First-principles data

Compound  Space group  Theory  Remark  Result
EuPt2B2  C2/c, No. 15  PBE+U  -  E_form -0.60 eV/atom
Si4GeC3  P-43m, No. 215  r²SCAN  doubtful  density of states N(E) averaged over approximately EF ± 0.2 eV 0.091 states/eV per atom